[DFT-PBEsol] AlGeNa in P4/nmm, Hf on the Na site, Hf doping level: 12.5%: length of lattice vector a = 4.166 Å, c-axis lattice parameter = 7.276 Å, average distance from the impurity site to the 13 nearest atoms = 3.244 Å, ΔV/V (per-atom volumes) = -0.569 %
[DFT-PBE] rock-salt SrTe in Fm-3m, Sb substituting for Te, 1 in 16: length of lattice vector a = 6.719 Å, average distance from the impurity site to the 6 nearest atoms = 3.349 Å, ΔV/V (per-atom volumes) = 0.038 %
[DFT-PBE] Heusler Co₂FeSi, Ge on the Si site, Ge doping level: 25%: length of lattice vector a = 5.655 Å, average distance from the impurity site to the 8 nearest atoms = 2.477 Å, ΔV/V (per-atom volumes) = 1.536 %
[DFT (r2SCAN)] Si3C in P-4m2, Sb substituting for Si (next to 4 Si), 16.7% Sb: length of lattice vector a = 3.513 Å, c-axis lattice parameter = 5.154 Å, average distance from the impurity site to the 4 nearest atoms = 2.500 Å, ΔV/V (per-atom volumes) = 8.272 %